Simulation summary

compound & space group & case & method & remark & change in the rigid work of separation per Ge atom (from the pure crystal's) [eV] & peak traction (in rigid separation, estimated at r2SCAN's peak opening) [GPa] & relative change in the peak traction (from the pure crystal's, estimated at r2SCAN's peak opening) [%] \\
\hline
Si & #227 & brittle cleavage along a (111) sheet of Ge solutes occupying Si lattice sites, 7.8 Ge atoms/nm² (1 per primitive in-plane cell), charge-neutral supercell, cleaved between atomic layers 2.36 Å apart & r2SCAN+rVV10 on r2SCAN geometries & not checked against measurements & -0.15 & 21.4 & -5.7 \\
MoSi2 & #139 & brittle cleavage along a (001) sheet of Ge solutes occupying Si lattice sites, C11b structure, 2.44 Ge per nm² or 1 per 4 primitive cells of the plane, charge-neutral cell, cleaved between atomic planes 1.33 Å apart, Si-terminated on both sides & r2SCAN+rVV10 on r2SCAN geometries & not checked against measurements & -0.74 & 34.6 & -4.7 \\